Computed values

[PBEsol] NaSrCuF6 (space group P312), neutral Sr interstitial, 27-atom cell: net spin magnetisation per cell = 4 μB, maximum atom-resolved spin moment = 1.115 μB
[r2SCAN+D3(BJ)-ATM] α-silver gallium oxide, Se-for-Ag substitution, 1 in 7 (remark: doubtful: the smearing may have much effect on the result): net spin magnetisation per cell = 0.098 μB, maximum atom-resolved spin moment = 0.019 μB
[r2SCAN] Ba3Ru2NiO9 (space group P-3m1), Re substituting for Ru, 1 in 4 (remark: not the ground state): net spin magnetisation per cell = 11 μB, maximum atom-resolved spin moment = 1.709 μB
[HLE16] K2NaAlP2 (space group Ibam, #72), Hg-for-Na substitution, 10% Hg: net spin magnetisation per cell = 0.988 μB, maximum atom-resolved spin moment = 0.199 μB
[SCAN] rhombohedral BaTiO3 (space group R3m), Cd substituting for Ti, 1 in 7: net spin magnetisation per cell = 2 μB, maximum atom-resolved spin moment = 0.137 μB
[r2SCAN] MgVO3 (space group Cmcm, #63), Cd-for-vanadium substitution, 1 in 8: net spin magnetisation per cell = 5 μB, maximum atom-resolved spin moment = 0.820 μB
[PBEsol] Rb2MnCl5Br (space group I4mm, #107), neutral Cl on the Br site, 36-atom cell: net spin magnetisation per cell = 12 μB, maximum atom-resolved spin moment = 2.864 μB
[r2SCAN+D3(BJ)-ATM] copper(I) iodide, neutral I vacancy in a sheet, 36-atom cell: net spin magnetisation per cell = 1 μB, maximum atom-resolved spin moment = 0.111 μB
[PBEsol] HfVO4 (space group C2/m, #12), S-for-O substitution (site 1 of 4), 1 in 24: net spin magnetisation per cell = 6 μB, maximum atom-resolved spin moment = 0.780 μB
[r2SCAN] CaPdSeO6 (space group P312, #149), neutral H interstitial, 27-atom cell: net spin magnetisation per cell = 1 μB, maximum atom-resolved spin moment = 0.587 μB
[HSE06] In3GaP4 (space group I212121, #24), neutral P on the In site (site 2 of 3), 32-atom cell (remark: doubtful): net spin magnetisation per cell = 0.000 μB
[r2SCAN-L] trigonal lithium niobate, Zn-for-Nb substitution, 1 in 8: net spin magnetisation per cell = 3 μB, maximum atom-resolved spin moment = 0.677 μB
[r2SCAN] MgZnSeTe (space group R3m), Bi substituting for Se, 1 in 16: net spin magnetisation per cell = 1 μB, maximum atom-resolved spin moment = 0.274 μB
[HSE06] Cu2InFeSe4 (space group I-42m), Ag substituting for Cu, 1 in 8: net spin magnetisation per cell = 19.99 μB, maximum atom-resolved spin moment = 3.817 μB
[HSE06] La6SiGe2Se3 (space group C2/m, #12), neutral Ge vacancy, 36-atom cell (remark: doubtful: a missing or small moment may come from starting with too little spin, or none): net spin magnetisation per cell = 0.000 μB, maximum atom-resolved spin moment = 0.001 μB
[MS0] Cs2Al2P2O9 (space group P-1, #2), neutral P vacancy, 45-atom cell: net spin magnetisation per cell = 1 μB, maximum atom-resolved spin moment = 0.598 μB
[r2SCAN+rVV10] silver aluminum sulfide (space group P3m1, #156), Zr-for-Ag substitution, 1 in 9: net spin magnetisation per cell = 2.999 μB, maximum atom-resolved spin moment = 0.977 μB
[r2SCAN+rVV10] nickel tetrafluoride (space group P-1, #2), Cl-for-F substitution (3-fold site), 1 in 28: net spin magnetisation per cell = 14 μB, maximum atom-resolved spin moment = 1.750 μB
[optB88-vdW] SrBi2HfO6 (space group R3, #146), Pb-for-Bi substitution (site 2 of 2), 1 in 6 (remark: doubtful: the moment doesn't fit the electron count, so bands are partly filled on this k-mesh): net spin magnetisation per cell = 0.877 μB, maximum atom-resolved spin moment = 0.148 μB
[r2SCAN] zinc selenite (space group Pnma, #62), Ag-for-Zn substitution, 1 in 8: net spin magnetisation per cell = 1 μB, maximum atom-resolved spin moment = 0.440 μB
[PBEsol] MgCdZn2Te4 (space group Pm, #6), As-for-Te substitution (next to 1 Cd, 2 Mg and 1 Zn), 6.25% As (remark: doubtful): net spin magnetisation per cell = 0.272 μB, maximum atom-resolved spin moment = 0.050 μB
[r2SCAN] rutile titanium dioxide (space group P42/mnm, #136), La-for-Ti substitution, 25% La: net spin magnetisation per cell = 1 μB, maximum atom-resolved spin moment = 0.758 μB
[MS0] LiLa2FeO6 (space group R-3), Lu substituting for La, 1 in 8 (remark: not the ground state): net spin magnetisation per cell = 12 μB, maximum atom-resolved spin moment = 2.361 μB
[r2SCAN] GaAl2N3 (space group I-4m2, #119), neutral Ga on the N site (next to 2 Al and 2 Ga), 54-atom cell: net spin magnetisation per cell = 2 μB